Simulation summary

When the etch step (*Ge)2SiCl2 + HCl(g) → (*Ge)SiCl3 + *GeH (HCl breaking the Si-Ge back bond; once the site has reacted with 1 Cl2) on Si$_{0.5}$Ge$_{0.5}$(100)(2×1) with two Cl per dimer (one on each atom) (Si site, starting coordination 2 Cl (2.03, 2.09 Å) + 2 Ge (2.37, 2.43 Å), rupture of the 2.37 Å bond, lateral cell area 1.22 nm²) is calculated with r²SCAN+rVV10 (remark: includes the strain of a crowded layer; one random arrangement of the alloy; other bonds change too), the change in the cell's outward dipole (with the products adsorbed, from the surface before the step) is 0.08 e Å.